Calculated properties

compound & space group & case & theory & remark & result \\
\hline
TiAl3 (titanium trialuminide) & I4/mmm, No. 139 & Cu diffusion via vacancies, replacing aluminum, with an aluminum-site vacancy as its partner & r2SCAN & - & m_Cu at the TS 0.0 μ_B; relaxation volume at the saddle point -1.9 Å³; shortest Cu-Al interatomic distance at the saddle point 2.39 angstrom; shortest Cu-Ti interatomic distance at the saddle point 2.58 angstrom \\
atomic C on the Al/Sc-terminated Al3Sc(111) surface & - & 1.1 C atoms/nm², most stable site & rev-vdW-DF2 & this method missed its lab check on pure metals & chemisorption energy of C for μ_C = E(CH4) − 2 E(H2) (gas-phase references, negative if exothermic) 1.86 eV \\
one Mo atom on free-standing monolayer 1H-MoS2 with Nb in place of one Mo & - & at its landing site & r2SCAN+rVV10 & this method missed its lab check & distance from the sheet's mid-plane 3.07 angstrom \\
the aqueous cleavage of the Si-Cl bond of SiH3-Cl by HF & - & 3 further explicit waters, etchant at 1 mol/L, associative path & PBE0-D3(BJ)/SMD//B3LYP-D4 & this method missed its lab check & Gibbs free energy of association of the separated reactants into the reactant complex at 25 °C 24.3 kJ mol⁻¹; Gibbs free energy of the first transition state (Si-F bond formation and 2 H transfers) relative to the separated reactants at 25 °C 26.8 kJ mol⁻¹; Gibbs free energy of the intermediate (adduct) relative to the separated reactants at 25 °C 12.5 kJ mol⁻¹; Gibbs free energy of the product complex relative to the separated reactants at 25 °C -7.8 kJ mol⁻¹ \\
model 2 of the SiO2/Si(001) interface & - & Si dangling bond (backed by three Si, a centre of the Pb family) near the interface, 1.2 Å into the Si from interface 2, total charge 0, reaction: Si-H + H2O → Si-OH + H2 & HISS + transition-state theory with a kT/h prefactor & one path at one site in one model; a route with other bond changes is lower; not checked against measurements & log10(kf/s⁻¹) with zero-point energy correction at 125 °C -11.1; log10(kf/s⁻¹) with zero-point energy correction at 400 °C -1.1; decadic logarithm of the ZPVE-corrected rate constant of the reverse reaction in s⁻¹ at 125 °C -15.7; decadic logarithm of the ZPVE-corrected rate constant of the reverse reaction in s⁻¹ at 400 °C -3.8 \\
hydroxylated anatase TiO2(001) at a terminal OH coverage of 4.7 nm⁻² & - & Ti atom (in C4H12N2Ti; bonded to 2 N, and to 3 O of the surface) of the adsorbed product of the step O-H* + O-Ti(NMe2)3* → (O)2Ti(NMe2)2* + HNMe2 (earlier: Ti(NMe2)4 binds at O-H and loses NMe2 as HNMe2), surface concentration Γ = 0.78 nm⁻² & PBEsol ΔSCF on r2SCAN+rVV10 geometries & its lab check passed, but had no case like this; the real surface's full reconstruction is left out; the product may have lower forms; less sure for a transition metal in a compound & EB(Ti 2p3/2) − EB(substrate Ti 2p3/2) -1.05 eV \\
HfZrO4 (HZO) & Pc, No. 7 & C_O center, polar orthorhombic phase, Hf and Zr in alternate (001) planes, charge +2, on the O site with 2 Hf at 2.12 to 2.24 Å and 2 Zr at 2.15 to 2.26 Å, atom: C with 2 O at 1.48 to 1.50 Å, 1 Hf at 2.18 Å and 2 Zr at 2.22 to 2.81 Å, part of the defect & PBEsol ΔSCF on r2SCAN geometries & such values missed their lab check & C 1s binding energy minus that of carbon substituting for oxygen in charge state -2 4.96 eV \\
the gas-phase dissociation SiF2(NH3) → SiF(NH3) + F & - & - & CCSD(T)//ωB97X-D3(BJ) & not checked against measurements & bond dissociation energy at 0 K 6.51 eV \\
gaseous SiH2(OMe) & - & name: dihydrido(methoxo)silicon & ωB97M-V//ωB97X-D3(BJ) & not checked against measurements & vertical IP 7.95 eV; adiabatic ionization energy (AIE) 6.89 eV; VEA 0.62 eV; AEA 1.38 eV; vertical electron detachment energy of the anion 2.04 eV \\
the reaction Ti(NH)Br* → TiBr* + NH* on N/Ti-terminated TiN(100) & - & - & optB88-vdW//rev-vdW-DF2 & this method puts whole depositions too far uphill & ΔEr (each adsorbed species calculated separately) 2.38 eV \\
excess Cu atom in non-crystalline Ru46W28N26 & - & seeded in the largest open-volume sites and relaxed, site-averaged & RPBE on r2SCAN geometries & the same calculation in r2SCAN missed its lab check; a learned potential made the glass; the glass settled further at some sites; single hops understate the barrier to diffusion & lowest barrier for a single hop 1.12 eV; formation energy of the saddle-point configuration of the lowest-barrier hop, with μ_Cu = E(bulk Cu) 1.62 eV \\
amorphous In-Zn oxide (In:Zn = 2:1) & - & O atom (bonded to 3 In and 1 Zn; 3.26 Å from the defect) at an O vacancy holding one H (charge +1; as H on metal; the missing O was bonded to 3 In and 1 Zn; nearest metals Zn at 2.2 Å, In at 2.2 Å, In at 2.3 Å, In at 2.3 Å and Zn at 3.4 Å) & r2SCAN & such values missed their lab check; a learned potential made the glass & C_Q(¹⁷O) -2.02 MHz; quadrupolar asymmetry parameter ηQ 0.82 \\